compound & case & functional & remark & result \\
\hline
octafluorocyclobutane adsorbed on 4H-SiC(0001), with one OH on each top Si atom & intact molecule, surface coverage 1.02 nm^-2 & r²SCAN+rVV10 & an idealized termination & shortest hydrogen bond (O-H···F, from the surface's H to the acceptor) 2.19 Å \\
RuO$_4$ adsorbed on the α-cristobalite SiO$_2$ (101) surface with 2.4 OSiMe3 nm⁻² and 2.4 OH nm⁻² & intact molecule, surface coverage 0.61 nm^-2 & r²SCAN+rVV10 & one of several forms of this termination; at best metastable, as a reacted form is lower in r2SCAN+rVV10 & shortest hydrogen bond (O-H···O, from the surface's H to the acceptor) 2.06 Å; largest change in Ru-O bond length on adsorption 0.007 Å \\
NO adsorbed on the hydroxylated α-Al$_2$O$_3$ (0001) surface (15.3 bridging OH nm⁻²) & intact molecule, surface coverage 0.73 nm^-2 & r²SCAN+rVV10 & - & shortest hydrogen bond (O-H···N, from the surface's H to the acceptor) 2.31 Å; largest change in N-O bond length on adsorption 0.007 Å \\
SiMe2(NMe2)2 adsorbed on hydroxylated wurtzite ZnO(10-10), with 3.0 terminal OH, 3.0 bridging OH and 3.0 H2O per nm² & intact molecule, surface coverage 0.75 nm^-2 & r²SCAN+rVV10 & - & shortest hydrogen bond (O-H···N, from the surface's H to the acceptor) 1.80 Å; largest change in Si-N bond length on adsorption 0.033 Å; largest change in C-N bond length on adsorption 0.020 Å \\
H$_2$O on NH$_2$/H-terminated Si(100)-(2×1), one of each per dimer, with the NH$_2$ groups all on one side of the dimer row & intact molecule, surface coverage 0.85 nm^-2 & r²SCAN+rVV10 & - & shortest hydrogen bond (O-H···N, from the adsorbate's H to the acceptor) 1.90 Å; largest change in O-H bond length on adsorption 0.022 Å \\
HfCp(NMe2)3 adsorbed on β-Si3N4(0001) with 6.0 NH2 and 6.0 NH per nm² & coverage 0.67 per nm², intact & r²SCAN+rVV10 & - & shortest hydrogen bond (N-H···N, from the surface's H to the acceptor) 2.31 Å; largest change in Hf-C bond length on adsorption -0.018 Å; largest change in Hf-N bond length on adsorption 0.016 Å \\
H$_2$O$_2$ adsorbate on TiN(111) capped with a saturated NH layer in place of the next N layer & intact molecule, surface coverage 1.08 nm^-2 & r²SCAN+rVV10 & an idealized termination; at best metastable, as a reacted form is lower in r2SCAN+rVV10 & shortest hydrogen bond (O-H···N, from the adsorbate's H to the acceptor) 2.04 Å; largest change in O-H bond length on adsorption 0.019 Å; largest change in O-O bond length on adsorption 0.002 Å \\
RuO$_4$ molecule adsorbed on an amorphous Si$_2$N$_2$O surface bearing 1.7 NH$_2$, 3.4 OH and 3.4 NH per square nanometer & intact molecule, surface coverage 0.85 nm^-2 & r²SCAN+rVV10 & the gap nearly closes, so it's sensitive to the cell and method; one small patch, and a learned potential made the glass; the surface is metastable, as it has a lower form; at best metastable, as a reacted form is lower in r2SCAN+rVV10 & shortest hydrogen bond (N-H···O, from the surface's H to the acceptor) 2.22 Å; largest change in Ru-O bond length on adsorption 0.006 Å \\
H$_2$S adsorption on clean Ia-3 Y$_2$O$_3$(111) & intact molecule, surface coverage 0.52 nm^-2 & r²SCAN+rVV10 & at best metastable, as a reacted form is lower in r2SCAN+rVV10 & shortest hydrogen bond (S-H···O, from the adsorbate's H to the acceptor) 2.02 Å; largest change in S-H bond length on adsorption 0.021 Å \\
NH3 adsorbed on GaN(0001), with OH on three in four of the top Ga atoms and H2O on the rest & coverage 0.95 per nm², intact & r²SCAN+rVV10 & the slab has an unscreened polarization field; the surface is metastable, as it has a lower form; at best metastable, as a reacted form is lower in r2SCAN+rVV10 & shortest hydrogen bond (O-H···N, from the surface's H to the acceptor) 1.66 Å; largest change in N-H bond length on adsorption 0.004 Å \\
SiH$_2$I$_2$ adsorbate on a hydroxylated TiO$_2$(001) anatase surface with a terminal OH coverage of 4.7 per nm² & intact molecule, surface coverage 0.78 nm^-2 & r²SCAN+rVV10 & the real surface's reconstruction is left out; at best metastable, as a reacted form is lower in r2SCAN+rVV10 & shortest hydrogen bond (O-H···I, from the surface's H to the acceptor) 2.67 Å; largest change in I-Si bond length on adsorption 0.017 Å; largest change in Si-H bond length on adsorption -0.001 Å \\